* clean (10-10) surface of GaN, reaction NH3(g) → NH2* + H* (dissociative adsorption; NH2 goes to the Al atom and H to the N atom) at two bonded surface atoms (bare Al and bare N), 1.32 nm² slab cell: transition-state theory on ωB97M-V//r²SCAN+rVV10 (remark: r2SCAN+rVV10 missed its lab check on barriers) log10 of the surface reaction rate constant in s⁻¹, starting from the adsorbed state, at 700 °C 9.3, log10 of the surface reaction rate constant in s⁻¹, starting from the adsorbed state, at 900 °C 10.0, log10 of the surface reaction rate constant in s⁻¹, starting from the adsorbed state, at 1100 °C 10.5
* amorphous Si3N4 terminated with 4.3 F atoms and 4.3 NH groups per nm², etch step (*N)2SiF2 + HF(g) + NH3(g) → (*N)SiF3 + *NH + NH3(g) (HF breaking the Si-N back bond, with NH3 as the proton's relay; once the site has reacted with 1 HF), at the Si atom initially bonded to two F (1.58, 1.58 Å) and two N (1.72, 1.74 Å), 1.72 Å bond cleaved, 1.16 nm² surface cell: transition-state theory on rev-vdW-DF2//r²SCAN+rVV10 (remark: r2SCAN+rVV10 missed its lab check on barriers; a higher saddle may lie on the way; a lower adsorbed state, with the proton already passed, may exist; its edge-sharing tetrahedra may be unusually reactive; one patch of a glass that a learned potential made; one site of one small amorphous model; the surface is metastable, as it has a lower form) log10 k (k in s⁻¹, reaction from the adsorbed state, 25 °C) -1.2, log10 k (k in s⁻¹, reaction from the adsorbed state, 250 °C) 4.5, log10 k (k in s⁻¹, reaction from the adsorbed state, 600 °C) 7.5